a search for hops corrected in HSE06 (with a learned potential, which alone relaxed some or all structures) gives orthorhombic SrSnO3 [Pnma, orthorhombic] an E_m(V_O) for 3D percolation (HSE06) of 0.69 eV.